wurtzite aluminum nitride [P6$_3$mc], Ca–Si complex (Ca$_{\mathrm{Al}}$–Si$_{\mathrm{Al}}$), charge 0
functional: r²SCAN
remark: such values missed their lab check, which had only other elements
initial-state shift in Al 2p core-electron binding energy (ΔCEBE) from its perfect-crystal value, for a single atom 2.6 Å from the defect center: 0.07 eV
initial-state shift in Al 2p core-electron binding energy (ΔCEBE) from its perfect-crystal value, for a single atom 4.0 Å from the defect center: 0.25 eV
initial-state Al 2p core-level binding-energy shift relative to the perfect crystal (single atom 4.1 Å from the defect center, lower value of the 2 inequivalent sites at that distance): -0.29 eV
initial-state Al 2p core-level binding energy shift relative to the pristine crystal, averaged over 2 atoms at 4.1 Å from the defect center (higher value of 2 inequivalent site types at that distance): 0.29 eV
initial-state shift in Al 2p core-electron binding energy (ΔCEBE) from its perfect-crystal value, for a single atom 4.2 Å from the defect center: -0.33 eV
initial-state shift in Al 2p core-electron binding energy (ΔCEBE) from its perfect-crystal value, for a single atom 4.7 Å from the defect center: 0.11 eV

tungsten diselenide, Se recoil, 2H polytype, bonded to 3 W, 150-atom cell at 0 K, at r2SCAN+rVV10's lattice, kicked along [-1 0.04 0.96 0.42], 4° from pointing at a bonded neighbour, on a line that passes 0.2 Å from the W atom 2.5 Å ahead
functional: r2SCAN molecular dynamics
remark: not checked against measurements
stored energy of the relaxed damage for a recoil energy of 35.7 eV: 9.05 eV

reaction Al(C2H5)3* → Al(C2H5)2* + C2H5* on Al-terminated θ-CuAl2(001) precovered with 2.2 Me-amd per nm², 1.83 nm² cell, Me-amd: N,N'-dimethylacetamidinate
functional: RPBE//rev-vdW-DF2
remark: the layer has a lower arrangement that the search missed; the barrier may be too high, as the path starts above the reactants' lowest state; the saddle has no imaginary mode on a rigid slab; the layer rearranges into a higher form than its reference, and a lower one may exist
transition-state energy relative to the gas-phase reactant: 2.34 eV

reaction Ni(Me-amd)2* → Ni(CH3NC(CH3)NCH2)(Me-amd)* + H* on Al/Ni-terminated NiAl(110) precovered with 11.0 H per nm², 1.64 nm² cell, Me-amd: N,N'-dimethylacetamidinate
functional: harmonic transition-state theory on optB88-vdW//rev-vdW-DF2
remark: the same calculation in rev-vdW-DF2 missed its lab check on clean surfaces' barriers; may be too fast, as any rise to the separated fragments isn't counted
log10(k$_1$/s⁻¹), forward step, T = 200 °C: -6.8
log10(k$_1$/s⁻¹), forward step, T = 300 °C: -3.4
log10(k$_1$/s⁻¹), forward step, T = 400 °C: -1.0
common logarithm of the reaction probability per surface collision from the gas phase at 300 °C, layer blocking not included: 0.0

amorphous Ta$_2$O$_5$ surface with OH at an areal density of 4.7 nm⁻², C atom (in C3H9Si; bonded to 3 H and Si; one of 3 alike) of reacted SiMe3Cl (split into C3H9Si (on O) and Cl (with no bond to the surface)), coverage 0.79 per nm²
functional: r2SCAN+rVV10
remark: one small patch, and a learned potential made the glass; the surface is metastable, as it has a lower form; other products may be lower
bonded C–H distance: 1.09 Å
bonded C–Si distance: 1.86 Å
height relative to the topmost heavy atom of the surface before adsorption: 0.5 Å

intermediate of the gas-phase ligand exchange Ni(acac)2 + SiCl4 → Ni(acac)Cl + SiCl3OC(CH3)(CHC(CH3)(O)), triplet, with both the old and the new bonds; acac: acetylacetonate
functional: ωB97X-D3(BJ)
Si-O bond distance (bond that forms during the reaction): 1.78 Å
Mayer bond order of the Si–O bond formed in the reaction: 1.47

nitrogen substituting for oxygen in amorphous gallium zinc oxide with Ga:Zn = 2:1, at an O site originally bonded to Ga at 1.82 Å, Ga at 1.95 Å, Zn at 1.98 Å
functional: r²SCAN
remark: a learned potential made the glass; not checked against measurements, and a related check on crystals missed; one site in one model
reaction energy ΔE for V_O (charge 0) + ½N$_2$ → filled site (charge -1) with E$_F$ at the conduction band minimum (negative if favourable): -0.08 eV
reaction energy ΔE for V_O (charge +2) + ½N$_2$ → filled site (charge -1) with E$_F$ at the conduction band minimum (negative if favourable): -0.42 eV

vacant Ge site near the boundary between HfO$_2$ and a Ge(001) substrate, 3.2 Å into the Ge from interface 1, the upper (001) face of Ge against HfO2, at a site bonded to 4 Ge
functional: HSE
remark: one site in one model; one charge is only metastable; includes a wider rearrangement of the stack; not converged with the cell's size; an unsure charge correction; this method missed its lab check; includes rebonding
1D configuration coordinate offset ΔQ, charge states +1/-1: 40.6 amu^½ Å

vitreous Na$_2$Si$_2$O$_5$, one triplet O2 molecule, at one cell's bottleneck, in a ring of 3 Na, 3 Si and 6 O atoms, centred 1.8 Å from the nearest atom of the undisturbed glass, closest contact O to Na 2.35 Å
functional: r2SCAN on r2SCAN+rVV10 geometries
remark: not checked against measurements; a learned potential made the glass; bonds of the glass change; the search can miss sites where the gas takes an electron or reacts; one of the path's saddles is unconfirmed, so the barrier may be too low
percolation barrier for permeation through the glass, measured from the free gas: 0.97 eV
bottleneck energy of the easiest diffusion path through the glass, relative to the most stable site: 0.85 eV

B1 magnesium oxide, diffusion of interstitial Ni, path: the lowest for long-range travel, charge +2
functional: r²SCAN
remark: a rival form or path lies close; the supercell may bias an open shell's anisotropy; not checked against measurements
lowest principal component of the activation elastic dipole tensor, transition state minus the orientation average of the ground state (positive if the crystal expands): -17.3 eV
second-largest eigenvalue of the migration dipole tensor P$_{sad}$ − ⟨P$_{gs}$⟩, ground state averaged over its orientations, positive sign for dilation: 8.6 eV
largest principal value of the saddle-point elastic dipole tensor relative to the orientationally averaged ground-state dipole tensor (positive for lattice expansion): 10.0 eV

the aqueous oxidation of the Si-Si bond of Si(SiH3)F2-SiH3 (a cluster model of silicon) by HO2⁻, 6 further explicit waters, etchant at 1 mol/L, multistep oxidation
functional: ωB97M-V/SMD//B3LYP-D4
remark: this method missed its lab check; another of the molecules may react from a side branch more easily
free energy of activation ΔG$_{act}$ (25 °C, max. rise from reactants or any prior minimum): 30.5 kJ/mol
log10 k (Eyring, per bond, k in s⁻¹, 25 °C, 1 M etchant): 7.4

Mg$_3$CdTe$_4$ [P$\bar{4}$3m], W-on-Mg substitution (W$_{\mathrm{Mg}}$), an ordered alloy
functional: HSE
remark: spin-orbit coupling matters here, and is left out; less sure for a partly filled d or f shell; the host's gap may be too narrow
(+1/+2) charge transition level above the VBM: 0.89 eV
(+1/+2) charge transition level below the CBM: 1.86 eV
(0/+1) charge transition level above the VBM: 1.56 eV
(0/+1) charge transition level below the CBM: 1.20 eV
(-1/0) charge transition level above the VBM: 2.48 eV
(-1/0) charge transition level below the CBM: 0.27 eV

nickel disilicide [Fm$\bar{3}$m], vacancy-assisted Mo migration, on Ni's site, paired with a vacancy of Ni
functional: PBEsol on r2SCAN geometries
remark: the same calculation in r2SCAN missed its lab check; an upper bound
extrinsic diffusion activation energy (fixed vacancy concentration): 2.83 eV

hafnium silicate [I4$_1$/amd], Si–Si complex (Si$_{\mathrm{Hf}}$–Si$_{\mathrm{Hf}}$), charge -1, spin 1/2, about C1 symmetry, nucleus: Si with 4 O at 1.67 to 2.07 Å, part of the defect and with the most spin
functional: DD-PBE0 on HSE06 geometries
remark: this charge is never the stable one; the isotropic part lacks core polarization
Si-29 contact hyperfine constant: -1653 MHz
²⁹Si dipolar hyperfine coupling T (A∥ = a$_{iso}$ + 2T): -56.7 MHz

one W atom on a substrate-free 1T-HfS$_2$ single layer with an isolated S vacancy in the upper atomic plane of S
functional: r2SCAN+rVV10
remark: this method missed its lab check
energy of the lowest-energy site referenced to the adatom on the pristine sheet: -0.52 eV

C on O's site with added H near the interface of amorphous HfO2 on amorphous In3GaZn2O8, 0.5 Å into the amorphous In3GaZn2O8 from interface 1
functional: HSE
remark: one site in one model; not checked against measurements
E$_{bind}$ of H (isolated-atom reference, positive = stable against loss of the atom), same charge -1 with and without the atom: 4.12 eV

Re monomer on bare RuAl(110)
functional: transition-state theory on r2SCAN+rVV10 with rev-vdW-DF2's prefactor
remark: this method missed its lab check on barriers; the slab's magnetism may be an artefact
k$_{hop}$ per path along the easiest direction (T = 25 °C): 7.2e-14 s⁻¹
k$_{hop}$ per path along the easiest direction (T = 100 °C): 9.7e-09 s⁻¹
k$_{hop}$ per path along the easiest direction (T = 250 °C): 0.0068 s⁻¹
k$_{hop}$ per path along the easiest direction (T = 400 °C): 12 s⁻¹

monoclinic HfO2 [P21/c], W on Hf's site next to a vacancy of O, on the O site with 4 Hf neighbours at a mean 2.20 Å, net spin 1 μB at charge +1 and 2 μB at charge 0
functional: DD-r2SCAN
remark: such values missed their lab check
structural relaxation energy of the q = +1 state from the atomic positions of the q = 0 state: 0.88 eV
dimensionless Huang–Rhys coupling constant S for the defect relaxing in charge state +1 from its charge 0 geometry: 20
effective phonon energy ħΩ in charge state +1, along the +1/0 configuration coordinate: 36 meV
structural relaxation energy of the q = 0 state from the atomic positions of the q = +1 state: 0.88 eV
dimensionless Huang–Rhys coupling constant S for the defect relaxing in charge state 0 from its charge +1 geometry: 21
effective phonon energy ħΩ in charge state 0, along the +1/0 configuration coordinate: 35 meV

InSb (F-43m) at a substitutional O doping level of 2.3×10²⁰ cm⁻³ (Sb-site dopant fraction x = 1.56%), periodic array of neutral dopants, at the undoped r2SCAN+rVV10 lattice, no spin-orbit coupling
functional: r²SCAN
remark: not checked against measurements
host-core-aligned shift of the valence band maximum (VBM) with doping: -0.034 eV
unfolded weight at the valence band edge E$_v$: 93 %
proportion of the VBM wavefunction residing on O: 0.4 %

monoclinic zirconia [P2$_1$/c], F–N complex (F$_{\mathrm{O}}$–N$_{\mathrm{O}}$), charge -1, spin 1/2, on the O site with 4 Zr at a mean 2.21 Å and the O site with 3 Zr at a mean 2.09 Å, about C1 symmetry, nucleus: Zr with 7 O at 2.08 to 2.26 Å, 3.24 Å from the atom with the most spin
functional: DD-PBE0 on HSE06 geometries
remark: not checked against measurements
⁹¹Zr nuclear quadrupole coupling constant (NQCC): -15.1 MHz

a-InGaZnO (In:Ga:Zn = 2:1:2), In atom (bonded to 5 O; 3.65 Å from the defect) at an O vacancy (charge +2; the missing O was bonded to 2 In, 1 Ga and 1 Zn; nearest metals Ga at 1.6 Å, Zn at 2.1 Å, In at 2.6 Å, In at 2.8 Å and Zn at 3.4 Å)
functional: LAK on r2SCAN geometries
remark: such values missed their lab check, which had only other elements; a learned potential made the glass
¹¹⁵In nuclear quadrupole coupling constant (C_Q): -266 MHz

reaction Si2Cl6* → 2 SiCl3* on Ni/Si-terminated NiSi(111) precovered with 1.9 acac per nm², 1.54 nm² cell, acac: acetylacetonate
functional: harmonic transition-state theory on RPBE//rev-vdW-DF2
remark: DFT didn't follow the whole path; may be too fast, as any rise to the separated fragments isn't counted; further bonds break past the saddle; the reactant is unbound in this method, so this means little
log10(k$_1$/s⁻¹), forward step, T = 200 °C: -17.1
log10(k$_1$/s⁻¹), forward step, T = 300 °C: -12.0
log10(k$_1$/s⁻¹), forward step, T = 400 °C: -8.4

amorphous Ga-Zn oxide (Ga:Zn = 1:1), O atom (bonded to 1 Ga and 2 Zn; 2.50 Å from the defect) at interstitial H (charge +1; as a hydroxyl; nearest metals Ga at 2.4 Å, Zn at 2.6 Å, Ga at 3.2 Å, Zn at 3.4 Å and Zn at 3.6 Å)
functional: r²SCAN
remark: such values missed their lab check; a learned potential made the glass; includes a lasting rearrangement of the glass
C_Q(¹⁷O): 3.97 MHz
electric field gradient asymmetry parameter: 0.57

polar orthorhombic (Pca21) ZrO2 with Sn on 6.25% of the cation sites, (111) film at 0% biaxial strain, one quasi-random Zr30Sn2O64 cell
functional: DFT-LDA
remark: not checked against measurements
mean strain-clamped static permittivity, electronic plus ionic: 24.2
κ along the surface normal of the film (static, fixed strain): 24.0
mean high-frequency relative permittivity: 5.48
ε$_{11}$^S (static, a = long axis): 20.8
ε$_b$ at fixed strain (static): 26.1
κ along the polar axis c (static, fixed strain): 25.9

sinoite (disilicon dinitride oxide), interstitial K (K$_{\mathrm{i}}$), in the lowest form on its migration path
functional: HSE
remark: not checked against measurements
ΔV$_{rel}$ (q = +1, E$_F$ = E$_V$): 9.0 Å³
relaxation volume in charge state +1 with the Fermi level at the conduction band minimum: 18.3 Å³

elementary step *SiBrCl$_2$ → *SiCl$_2$ + *Br on tetragonal-phase MoSi$_2$(110) with mixed Mo/Si termination
functional: optB88-vdW//rev-vdW-DF2
remark: not checked against measurements
Δ$_r$E for separately adsorbed species: -0.13 eV

hexagonal gallium nitride, Si–vacancy complex (Si$_{\mathrm{Ga}}$–V$_{\mathrm{Ga}}$), net spin 1 μB at charge -1 and 0 μB at charge -2
functional: DD-r2SCAN
remark: such values missed their lab check
classical (Franck-Condon) emission energy for radiative electron capture at charge -1: 0.84 eV
vertical excitation energy from the defect level to the CBM, initial charge state -2: 2.13 eV
vertical emission energy for radiative hole capture at charge state -2: 1.56 eV
E$_{abs}$ for hole photoemission to the valence band from q = -1 (vertical): 2.85 eV

vitreous Nb$_2$O$_5$, reaction Nb-O + HBr → Nb-Br + H-O of one molecule with one Nb-O bond, at one 3.39 Å bond picked for a low transition state, with the attacked Nb bonded to 5 O, and the leaving O to 2 Nb at angles of 113° and 134° to the bond, in the product
functional: r2SCAN+rVV10
remark: a learned potential made the glass; other bonds change too; the molecule falls apart with no barrier; the attacked bond doesn't fully break
atoms-in-molecules (AIM) charge on the Nb undergoing attack: 2.73 e
Bader charge on the leaving O atom: -1.27 e
net atomic charge of the molecule's Br from Bader analysis: -0.58 e
net atomic charge of the transferred H from Bader analysis: 0.66 e

trimolybdenum silicide [Pm$\bar{3}$n], Sn-on-Mo substitution (Sn$_{\mathrm{Mo}}$), rich limits set by the pure elements or spontaneous vacancies, ignoring other compounds
functional: r²SCAN
remark: not checked against measurements
Sn impurity formation energy in the Mo-rich limit, referenced to bulk Sn: 3.31 eV
Sn impurity formation energy in the Si-rich limit, referenced to bulk Sn: 2.87 eV

single Mn atom adsorbed on Ag(110)
functional: transition-state theory on RPBE with r2SCAN+rVV10's prefactor
remark: the same calculation in r2SCAN+rVV10 missed its lab check on barriers; the prefactor is assumed, and may be tenfold off; only a scale, as the barrier is under 3 kT
rate per path of the adatom exchange mechanism with a surface-layer atom at 250 °C: 1.6e+11 s⁻¹
rate per path of the adatom exchange mechanism with a surface-layer atom at 400 °C: 2.8e+11 s⁻¹

3C-silicon carbide, C–O complex (C$_{\mathrm{Si}}$–O$_{\mathrm{C}}$), 3C polytype, charge +1, spin 1/2, about C3v symmetry, nucleus: C with 4 Si at 1.88 to 1.89 Å, 5.13 Å from the atom with the most spin
functional: r2SCAN on HSE06 geometries
Voronoi spin population of the atom: 0.002 electrons

monoclinic gallium oxide, Ti–O complex (Ti$_{\mathrm{Ga}}$–O$_{\mathrm{i}}$), charge -1, on the Ga site with 6 O at 1.94 to 2.07 Å
functional: r²SCAN
Bader charge of one Ga atom 2.8 Å from the defect center: 1.91 e
Bader charge of one O atom 3.0 Å from the defect center: -1.27 e
2-atom average of the O net atomic charge (Bader) at 3.1 Å from the defect center: -1.31 e
Bader charge of one Ga atom 3.5 Å from the defect center: 2.00 e
2-atom average of the O net atomic charge (Bader) at 3.5 Å from the defect center: -1.31 e
Bader charge of one Ga atom 3.9 Å from the defect center: 1.99 e